First-principles data

- solid Mo(C4H7)(C5H5)(CO)2 (C4H7 has SMILES C=C([CH2-])C), molecular crystal, space group P21/c, 4 formula units per primitive cell, hypothetical packing copied from the Cr analogue: r²SCAN-D4//rev-vdW-DF2 (remark: the same calculation in rev-vdW-DF2 missed its lab check on differences between like compounds) sublimation enthalpy at 298 K 88.7 kJ/mol
- the sublimation 1/2 Ga2(C7H10F6NO2)2(Me)4(s) → GaC9F6H16NO2(g) (C7H10F6NO2 has SMILES COCCNCC([O-])(C(F)(F)F)C(F)(F)F), molecular crystal, space group P21/c, 2 formula units per primitive cell, hypothetical packing copied from the In analogue: r²SCAN-D4//rev-vdW-DF2 (remark: the same calculation in rev-vdW-DF2 missed its lab check on differences between like compounds; the molecule's bonds changed as the crystal relaxed, so its structure may be wrong; the molecule's bonding changes as it leaves the crystal) sublimation enthalpy at 298 K 100.4 kJ/mol